We ran optB88-vdW//rev-vdW-DF2 on an adlayer of dmbd on Ru(0001) (1.59 nm² cell, dmbd: 2,3-dimethylbutadiene) (remark: not checked against measurements) and found that its integral adsorption energy per adsorbate at 0.6 nm⁻² (negative if bound) is -2.35 eV, its integral adsorption energy per adsorbate at 1.3 nm⁻² (negative if bound) is -2.26 eV, its integral adsorption energy per adsorbate at 1.9 nm⁻² (negative if bound) is -2.20 eV and its integral adsorption energy per adsorbate at 2.5 nm⁻² (negative if bound) is -2.07 eV.

We ran rev-vdW-DF2 on surface-bound NO on the mixed Ni/Si-terminated (111) plane of NiSi (1.16 nm² cell) (remark: not checked against measurements; the surface itself rearranges; at best metastable in rev-vdW-DF2) and found that its integral adsorption energy per adsorbate at 10.4 nm⁻² (negative if bound) is -1.83 eV.

When surface-bound NO on the mixed Co/Si-terminated (110) plane of CoSi2 (1.21 nm² cell) is calculated with rev-vdW-DF2 (remark: not checked against measurements; the surface itself rearranges), the integral adsorption energy per adsorbate at 10.7 nm⁻² (negative if bound) is -2.00 eV and the integral adsorption energy per adsorbate at 11.5 nm⁻² (negative if bound) is -1.84 eV.

When cod/Ir(111) (1.61 nm² cell, cod: 1,5-cyclooctadiene) is calculated with optB88-vdW//rev-vdW-DF2 (remark: not checked against measurements; a forced packing, past saturation), the integral adsorption energy per adsorbate at 3.7 nm⁻² (negative if bound) is -1.33 eV, the integral adsorption energy per adsorbate at 4.3 nm⁻² (negative if bound) is -0.53 eV and the integral adsorption energy per adsorbate at 5.0 nm⁻² (negative if bound) is 1.15 eV.

When NH3-covered Ni(111) (0.85 nm² cell) is calculated with r²SCAN+rVV10//rev-vdW-DF2 (remark: not checked against measurements), the integral adsorption energy per adsorbate at 1.2 nm⁻² (negative if bound) is -1.05 eV, the integral adsorption energy per adsorbate at 2.4 nm⁻² (negative if bound) is -0.95 eV, the integral adsorption energy per adsorbate at 3.5 nm⁻² (negative if bound) is -0.86 eV, the integral adsorption energy per adsorbate at 4.7 nm⁻² (negative if bound) is -0.77 eV and the integral adsorption energy per adsorbate at 5.9 nm⁻² (negative if bound) is -0.66 eV.

When surface-bound AlCl on the mixed Al/Ir-terminated (110) plane of IrAl (1.02 nm² cell) is calculated with RPBE//rev-vdW-DF2 (remark: not checked against measurements; the surface itself rearranges; a forced packing, past saturation), the integral adsorption energy per adsorbate at 10.8 nm⁻² (negative if bound) is -1.73 eV.

When an adlayer of CH3 on Al-terminated γ-TiAl(110) (1.37 nm² cell) is calculated with r²SCAN+rVV10//rev-vdW-DF2 (remark: not checked against measurements; the surface itself rearranges; at best metastable in rev-vdW-DF2; lies above a mixture of thinner and denser layers in rev-vdW-DF2; may be far too high, as forms that rebuild the surface were set aside; the slab's lower magnetic state isn't used), the integral adsorption energy per adsorbate at 13.9 nm⁻² (negative if bound) is -1.32 eV.

When an adlayer of CH3 on Al/Co-terminated CoAl(110) (0.91 nm² cell) is calculated with optB88-vdW//rev-vdW-DF2 (remark: not checked against measurements; a forced packing, past saturation; the program warned about an electronic state), the integral adsorption energy per adsorbate at 12.1 nm⁻² (negative if bound) is -1.31 eV.

When an adlayer of C6H6 on Mo(321) (1.67 nm² cell) is calculated with rev-vdW-DF2 (remark: not checked against measurements; a forced packing, past saturation), the integral adsorption energy per adsorbate at 3.0 nm⁻² (negative if bound) is -1.72 eV.

We ran RPBE//rev-vdW-DF2 on an adlayer of vtms on Cu(111) (0.9 nm² cell, vtms: vinyltrimethylsilane, SiC5H12) (remark: not checked against measurements; at best metastable in rev-vdW-DF2) and found that its integral adsorption energy per adsorbate at 3.3 nm⁻² (negative if bound) is 1.34 eV.

When PF3-covered Ni-terminated δ-Ni2Si(100), indexed with b < a < c (1.05 nm² cell) is calculated with optB88-vdW//rev-vdW-DF2 (remark: not checked against measurements; at best metastable in rev-vdW-DF2; a forced packing, past saturation), the integral adsorption energy per adsorbate at 6.7 nm⁻² (negative if bound) is -0.94 eV and the integral adsorption energy per adsorbate at 7.6 nm⁻² (negative if bound) is -0.57 eV.

We ran RPBE//rev-vdW-DF2 on CH3-covered Rh(211) (1.07 nm² cell) (remark: at best metastable in rev-vdW-DF2) and found that its integral adsorption energy per adsorbate at 11.2 nm⁻² (negative if bound) is -0.96 eV.

When NH3 adlayer on Al-terminated RuAl(100) (1.07 nm² cell) is calculated with rev-vdW-DF2 (remark: not checked against measurements; at best metastable in rev-vdW-DF2; the program warned about an electronic state), the integral adsorption energy per adsorbate at 8.4 nm⁻² (negative if bound) is -0.55 eV.

When adsorbed NO on the Si-terminated (112) surface of tetragonal WSi2 (1.24 nm² cell) is calculated with rev-vdW-DF2 (remark: not checked against measurements; the surface itself rearranges), the integral adsorption energy per adsorbate at 3.2 nm⁻² (negative if bound) is -2.84 eV and the integral adsorption energy per adsorbate at 4.8 nm⁻² (negative if bound) is -2.84 eV.

When NO-covered W(110) (1.14 nm² cell) is calculated with rev-vdW-DF2 (remark: at best metastable in rev-vdW-DF2), the integral adsorption energy per adsorbate at 0.9 nm⁻² (negative if bound) is -3.78 eV, the integral adsorption energy per adsorbate at 3.5 nm⁻² (negative if bound) is -3.83 eV, the integral adsorption energy per adsorbate at 5.3 nm⁻² (negative if bound) is -3.79 eV and the integral adsorption energy per adsorbate at 17.6 nm⁻² (negative if bound) is -2.14 eV.

We ran RPBE//rev-vdW-DF2 on CH3 adlayer on Si-terminated NbSi2(10-12) (1.53 nm² cell) (remark: not checked against measurements; the surface itself rearranges; may be far too high, as forms that rebuild the surface were set aside) and found that its integral adsorption energy per adsorbate at 9.8 nm⁻² (negative if bound) is -1.43 eV.

We ran optB88-vdW//rev-vdW-DF2 on an adlayer of CO on Al-terminated θ-CuAl2(001) (1.46 nm² cell) (remark: not checked against measurements; the surface itself rearranges; at best metastable in rev-vdW-DF2; lies above a mixture of thinner and denser layers in rev-vdW-DF2) and found that its integral adsorption energy per adsorbate at 8.2 nm⁻² (negative if bound) is -0.92 eV and its integral adsorption energy per adsorbate at 13.7 nm⁻² (negative if bound) is -0.63 eV.

We ran optB88-vdW//rev-vdW-DF2 on an adlayer of NO on Si-terminated tetragonal MoSi2(112) (1.24 nm² cell) (remark: not checked against measurements; the surface itself rearranges; at best metastable in rev-vdW-DF2; a forced packing, past saturation) and found that its integral adsorption energy per adsorbate at 10.5 nm⁻² (negative if bound) is -2.29 eV.

We ran rev-vdW-DF2 on an overlayer of CH3 on Si-terminated MnP-type RhSi(011) (axes b < a < c) (1.58 nm² cell) (remark: not checked against measurements) and found that its integral adsorption energy per adsorbate at 8.8 nm⁻² (negative if bound) is -2.12 eV and its integral adsorption energy per adsorbate at 10.1 nm⁻² (negative if bound) is -2.03 eV.

When the CH3 overlayer on C54 TiSi2(131) (mixed Si/Ti termination, a < b < c) (1.11 nm² cell) is calculated with r²SCAN+rVV10//rev-vdW-DF2 (remark: not checked against measurements; the surface itself rearranges; at best metastable in rev-vdW-DF2; a forced packing, past saturation), the integral adsorption energy per adsorbate at 12.7 nm⁻² (negative if bound) is -1.33 eV.

When N(CH3)3 adlayer on Al-terminated NiAl(100) (1.0 nm² cell) is calculated with RPBE//rev-vdW-DF2 (remark: not checked against measurements), the integral adsorption energy per adsorbate at 1.0 nm⁻² (negative if bound) is -0.35 eV, the integral adsorption energy per adsorbate at 2.0 nm⁻² (negative if bound) is -0.10 eV and the integral adsorption energy per adsorbate at 3.0 nm⁻² (negative if bound) is 0.07 eV.

When the CO adsorbate layer on the Si termination of ZrSi2(021) (axis convention c < a < b) (0.92 nm² cell) is calculated with r²SCAN+rVV10//rev-vdW-DF2 (remark: not checked against measurements), the integral adsorption energy per adsorbate at 1.1 nm⁻² (negative if bound) is -1.13 eV, the integral adsorption energy per adsorbate at 4.4 nm⁻² (negative if bound) is -1.12 eV, the integral adsorption energy per adsorbate at 6.6 nm⁻² (negative if bound) is -1.10 eV, the integral adsorption energy per adsorbate at 8.7 nm⁻² (negative if bound) is -0.95 eV and the integral adsorption energy per adsorbate at 10.9 nm⁻² (negative if bound) is -0.81 eV.

We ran rev-vdW-DF2 on AlF adlayer on Al-terminated Al3Ta(110) (1.4 nm² cell) (remark: not checked against measurements; at best metastable in rev-vdW-DF2) and found that its integral adsorption energy per adsorbate at 8.6 nm⁻² (negative if bound) is -1.80 eV and its integral adsorption energy per adsorbate at 12.9 nm⁻² (negative if bound) is -1.70 eV.

We ran RPBE//rev-vdW-DF2 on N(CH3)3-covered Co(0001) (0.85 nm² cell) (remark: not checked against measurements) and found that its integral adsorption energy per adsorbate at 1.2 nm⁻² (negative if bound) is 0.08 eV and its integral adsorption energy per adsorbate at 2.4 nm⁻² (negative if bound) is 0.33 eV.